First-principles data

We ran r²SCAN molecular dynamics on the recoil ejection of F from the surface of fluorinated m-ZrO2(-111) slab with F coverage of 18.0 nm⁻² (kick 25° from the outward normal at a random open azimuth to the F atom, which has 1 F-Zr bond to the surface and is outermost, 1.33 nm² cell at 0 K) (remark: not checked against measurements) and found that its estimated outward translational energy of the desorbed F atom after a recoil of 8.559 eV is 0.16 eV, its estimated outward translational energy of the desorbed F atom after a recoil of 9.289 eV is 0.71 eV and its estimated outward translational energy of the desorbed F atom after a recoil of 10.54 eV is 1.66 eV. When the reaction Ru(C2H5)Cp(CO)2* → Ru(C2H5)(CO)2* + (Cp)* on Ru(0001) precovered with 3.8 NH per nm² (1.59 nm² cell) is calculated with rev-vdW-DF2 (remark: DFT didn't follow the whole path), the ruthenium-carbon distance in the activated complex (bond being broken) is 2.19 Å, the magnitude of the TS imaginary frequency with the slab atoms held fixed is 25 cm^-1, the net charge on the adsorbate at the saddle point (Bader partitioning) is -1.15 e and the ZPE(TS) − ZPE(reactant state) is -0.09 eV. When the reaction Si-O + H2 → Si-H + H-O of one molecule with one Si-O bond in amorphous SiOₓ with x = 1.75 (modelled as Si40O70) (at one 1.61 Å bond picked as typical, with the attacked Si bonded to 4 O, and the leaving O to 2 Si at an angle of 123° to the bond, with the molecule beside it, before it reacts) is calculated with r²SCAN+rVV10 (remark: the glass is a bond-switching model), the d(Si–O) between the attacked and leaving atoms is 1.61 Å, the distance of the molecule's attacking hydrogen atom from the attacked silicon atom is 3.88 Å, the distance between the attacking H of the molecule and the transferred H is 0.74 Å and the leaving O–transferred H separation is 3.09 Å. We ran ωB97M-V/SMD//B3LYP-D4 on the aqueous oxidation of the Ge-Ge bond of Ge(OH)3-GeH3 (a cluster model of germanium) by peracetic acid with HF (3 further explicit waters, etchant at 1 mol/L, its parts already together, multistep oxidation) (remark: this method missed its lab check) and found that its ΔE_elec of the adduct intermediate Int3 vs. separated reactants is -31.6 kJ mol⁻¹, its electronic energy of the fourth transition state relative to the separated reactants (Ge-O forms, Ge-Ge breaks, O-O breaks and H transfer) is 26.6 kJ/mol and its E_elec(PC) rel. to isolated reactants is -447.5 kJ mol⁻¹. When the etch step *TaF + *F → TaF2(g) (the Ta is an adatom, and takes F from the terrace) on Ta(110) with 0.8 F/nm² on the terrace (1.23 nm² cell) is calculated with r²SCAN+rVV10, the tantalum-fluorine distance in the transition-state geometry, for the bond that forms is 2.98 Å, the length of the shortest of 3 scissile Ta-F bonds in the transition-state geometry is 1.99 Å, the Ta–F separation at the saddle point (longest of 3 bonds broken in the reaction) is 3.51 Å and the ν_imag of the transition state (lower bound) is 191 cm^-1. When a suspended (0001)-oriented film, 0.66 nm in thickness, of TaSi2 (space group P6222, no. 180) (3 atomic layers, 300 K, current along [10-10]) is calculated with PBEsol + non-self-consistent spin-orbit coupling on rescaled r²SCAN geometries (remark: not checked against measurements), the width-normalized ballistic conductance at ΔEF = -0.2 eV is 5.63 G₀/nm, the width-normalized ballistic conductance at ΔEF = -0.1 eV is 5.93 G₀/nm, the width-normalized ballistic conductance at ΔEF = +0.1 eV is 5.28 G₀/nm and the width-normalized ballistic conductance at ΔEF = +0.2 eV is 5.17 G₀/nm. We ran RPBE on rescaled r²SCAN geometries on the bound B–vacancy pair, with the vacancy on the N site, in TiAlN2 (space group I41/amd, no. 141) (B next to 3 Ti and 3 Al, including the vacancy's formation, B taken from α-rhombohedral B, removed N referred to the pure element) (remark: not checked against measurements) and found that its solution energy without ZPE correction is 3.02 eV. When the aqueous cleavage of the Si-O bond of Si(OSiH3)F2-OSiH3 (a cluster model of SiO2) by HF2⁻ (no further explicit waters, etchant at 1 mol/L, an alternative to the lowest path found, associative path) is calculated with LC-ωPBE-D3(BJ)/SMD//B3LYP-D4 (remark: this method missed its lab check; rough, as a constrained structure stands in for a saddle; with so few waters the barrier may be far off), the overall free-energy barrier ΔG‡ (25 °C, largest climb from the reactants or any earlier minimum) is 65.0 kJ mol⁻¹. We ran harmonic transition-state theory on optB88-vdW//rev-vdW-DF2 on the reaction Si2H6* → 2 SiH3* on Si-terminated PtSi(011) (axes b < a < c) precovered with 5.1 F per nm² (1.58 nm² cell) (remark: the same calculation in rev-vdW-DF2 missed its lab check on clean surfaces' barriers; it may split as it lands; only an estimate, as no saddle converged) and found that its 200 °C forward rate constant, log10(k/s⁻¹) is -8.8, its 300 °C forward rate constant, log10(k/s⁻¹) is -5.1 and its 400 °C forward rate constant, log10(k/s⁻¹) is -2.4. When a Be substitutional on Ga paired with the Ga vacancy (Be_{Ga}–V_{Ga}) in GaN (charge -1, spin 3/2, about C1 symmetry, nucleus: Ga with 4 N at 1.93 to 1.95 Å, 3.93 Å from the atom with the most spin) is calculated with PBEsol on HSE06 geometries (remark: the isotropic part lacks core polarization), the gallium-69 contact hyperfine constant is -26.8 MHz and the b(⁶⁹Ga) (axial hf term, A∥ = a + 2b) is 1.03 MHz. When CH3CH(CH3)NCHCHNC(CH3)CH3(a) → CH3C(CH3)NCHCH(a) + CH3CH(CH3)N(a) at the Al-terminated Ni2Al3(10-11) surface is calculated with optB88-vdW//rev-vdW-DF2 (remark: not checked against measurements), the ΔEr (each adsorbed species calculated separately) is -0.51 eV. We ran harmonic transition-state theory on RPBE//rev-vdW-DF2 on the reaction Rh(cod)* + O* → Rh(cyclo[CCH2CH2CHCHCH2CH2CH])* + OH* on Rh(100) (cod: 1,5-cyclooctadiene) and found that its log10 of the site-normalized forward rate constant in s⁻¹ at unit coverages, 200 °C is 2.0, its log10 of the site-normalized forward rate constant in s⁻¹ at unit coverages, 300 °C is 3.8, its log10 of the site-normalized forward rate constant in s⁻¹ at unit coverages, 400 °C is 5.0 and its log10 of the reverse reaction rate per site in s⁻¹ at unit coverages and 300 °C is 6.3.